{"formula": "cubic RuSi", "sg": "No. 221", "case": "equitriaxial tensile stress state", "xc": "DFT-r2SCAN", "lowest phonon frequency at 4% mean linear strain (small-supercell wavevectors, translational modes excluded, negative if imaginary) [THz]": 2.37}
{"formula": "tetragonal VAl3", "sg": "No. 139", "case": "D0₂₂, ideal tension in [100], relaxed transverse and shear stresses", "xc": "DFT-r2SCAN", "remark": "run without spin, though a magnetic state lies lower at the highest stress", "lowest phonon frequency at 10% tensile strain (small-supercell wavevectors, translational modes excluded, negative if imaginary) [THz]": 3.63, "lowest phonon frequency at 12.5% tensile strain (small-supercell wavevectors, translational modes excluded, negative if imaginary) [THz]": 2.11}